Calculated properties

Compound & Symmetry & Case & Functional & Remark & Result \\
\hline
tetragonal GaInTe$_{2}$ & #140 & -1.5% [100] uniaxial strain & LDA & - & energy relative to the unstrained cell 0.816 meV/atom; uniaxial stress, positive in tension -0.626 GPa \\
triclinic Br$_{2}$Cs$_{2}$I$_{4}$InSc & #2 & - & LDA & - & energy of formation -1.71 eV/atom \\
tetragonal Co$_{2}$GeNi$_{2}$Pb & #99 & - & PBEsol & - & volume 13.5 Å³/atom \\
Au4Si & I-42m & - & r2SCAN & - & density of states within about 0.4 eV of the Fermi level 0.132 states/eV per atom \\
monoclinic S$_{2}$Se$_{2}$SnZr & #8 & - & LDA & - & calculated band gap 0.00 eV \\
trigonal AgTi & #164 & superlattice, 2/2 stacking & r2SCAN & - & resistivity from phonons at 300 K (in the basal plane) 118.6 μΩ cm; resistivity from phonons at 300 K (along c) 104.4 μΩ cm; electron-phonon coupling constant λ 0.631; electrons' mean free path at 300 K 1.743 nm \\
SrCa3Cl4Br4 & Cm & - & SevenNet-l3i5 (machine-learned potential) & - & shear modulus (Hill average) 9.39 GPa; Young's modulus (Hill average) 24.20 GPa; highest zone-centre vibration of the computed cell 215.1 cm⁻¹; energy of mixing from SrClBr and CaClBr in the P21/m structure 3.369 meV/atom; Poisson's ratio (Hill average) 0.289; longitudinal speed of sound in a polycrystal 3.234 km/s \\
orthorhombic CeGa$_{6}$Ir$_{2}$La & #38 & +2% equibiaxial strain in (001) & MACE-MPA-0 (machine-learned potential) & - & energy relative to the unstrained cell 2.999 meV/atom; mean in-plane stress, positive in tension 1.139 GPa \\
tetragonal AlSb$_{3}$Zr$_{2}$ & #115 & - & r2SCAN-L & - & calculated band gap 0.00 eV \\
Ti3In2 & R-3m & - & LDA & - & density of states within about 0.2 eV of the Fermi level 1.164 states/eV per atom; spin polarisation near the Fermi level -15.48 %; largest spin moment on one atom 0.458 μB \\
cubic IrLiSbSc & #216 & - & r2SCAN & - & volume 16.5 Å³/atom \\
tetragonal GeO$_{4}$Si & #82 & superlattice, 1/1 stacking & vdW-DF-cx & - & volume 14.8 Å³/atom \\
Zr2In & I4/mmm & - & PET-OMAD-S (machine-learned potential) & - & shear modulus (Hill average) 32.11 GPa; Young's modulus (Hill average) 86.37 GPa; elastic constant C11 147.5 GPa; elastic constant C12 46.62 GPa; elastic constant C13 76.98 GPa; elastic constant C33 144.6 GPa \\
SrCaAgBi & F-43m & - & r2SCAN & - & lattice constant a 7.841 Å; density 6.124 g/cm³; mean distance to the nearest neighbour 3.395 Å \\
triclinic AsPSc$_{2}$Se$_{8}$ & #1 & - & r2SCAN+D3(BJ) & doubtful & hole mass (harmonic mean over directions) 0.603 m_e \\
FeMo5Ge2 & P-4m2 & - & PBEsol & - & net moment 0.19 μB/atom \\